formula	symmetry	case	functional	result
AlBN2	P3m1	Ge substituting for B, 1 in 9	DFT (r2SCAN)	lattice constant a 2.906 Å; lattice constant c 4.672 Å; mean distance from the doped site to its nearest neighbour 1.843 Å; change in volume per atom 3.990 %
Hg5ZnTe6	P3m1	-	DFT (r2SCAN)	lattice constant a 4.593 Å; lattice constant c 22.56 Å
PtPd3Te8	P-3m1	S substituting for Te (site 4 of 4), 12.5% S	DFT (r2SCAN)	lattice constant a 4.008 Å; lattice constant c 20.83 Å; mean distance from the doped site to its 3 nearest neighbours 2.566 Å; change in volume per atom -3.974 %
Au10Zn2Bi	P-1	Ga substituting for Zn (site 1 of 2), 1 in 4	DFT-PBEsol	lattice constant a 5.461 Å; lattice constant b 7.008 Å; lattice constant c 7.209 Å; mean distance from the doped site to its 10 nearest neighbours 2.718 Å; change in volume per atom 0.308 %